First-principles data

We ran DFT (PBEsol) on sigma-5 (310)[001] symmetric tilt grain boundary in fcc Rh with S impurity (one solute atom per 0.91 nm²) (remark: only its sign in r2SCAN was checked against measurements) and found that its Rice-Wang embrittlement energy per solute atom, signed negative for embrittlers and positive for cohesion enhancers, solute at its lowest-energy site on either fracture surface is -2.10 eV. When a-In-Zn-O with an In:Zn atomic ratio of 1:1 is calculated with DFT (r2SCAN) (remark: a learned potential made the glass; not checked against measurements), the average conduction-band electron effective mass is 0.194 m₀. We ran scalar-relativistic CCSD(T) on an isolated neutral Mn–Mo atom pair (lowest electronic state found, relative to the separate atoms) (remark: not checked against measurements; less sure, as one determinant describes the pair poorly) and found that its interatomic potential energy U(r) at r = 1.6 Å is 2.283 eV. When interstitial H in amorphous Ga-Zn oxide (Ga:Zn = 5:1) (174-atom sample no. 6, Fermi level at the conduction band minimum, against ½H2) is calculated with hybrid DFT (HSE06) (remark: a learned potential made the glass; not checked against measurements; includes a lasting rearrangement of the glass), the formation energy of a hydroxyl with two nearby trapped electrons at the most stable site in charge state -1 is -0.15 eV. When the band of the Si-H stretch of SiH bonded to three Si (2 modes per cell) at the reacting site before the step BH3(g) + H* → BH2* + H2(g) (at a surface Si atom) on H-capped (001) face of silicon with 2×1 periodicity (2.4 nm² cell) is calculated with r2SCAN+rVV10 (remark: not checked against measurements; this method's intensities are noisy on Si and Ge, and weak ones by twofold or more), the absolute IR intensity A per cell (E-field perpendicular to the surface) is 34 km/mol. When the gas-phase dissociation GaF3(NCMe)⁺ → GaF3⁺ + MeCN (NCMe: acetonitrile) is calculated with ωB97M-V//ωB97X-D3(BJ) (remark: not checked against measurements), the ΔE_diss(0 K) is 3.23 eV. We ran CCSD(T)//PBE0-D3(BJ) on the gas-phase reaction ZrCl3(acac) → ZrCl2(acac) + Cl (acac: acetylacetonato) (remark: not checked against measurements) and found that its BDE_298 is 401.9 kJ mol⁻¹. We ran DD-PBE0 on HSE06 geometries on the vacancy–O complex (Vac_{Ge}–O_{i}) in diamond-cubic germanium (at the measured lattice, charge -1, spin 1/2, about Cs symmetry, nucleus: Ge with 3 Ge at 2.46 to 2.55 Å, 3.19 Å from the atom with the most spin) (remark: probably depends on the cell's size; sensitive to the k-mesh; the isotropic part lacks core polarization) and found that its ⁷³Ge isotropic HF parameter a is -212 MHz and its ⁷³Ge axial hyperfine parameter b (defined by A∥ = a + 2b) is -5.10 MHz.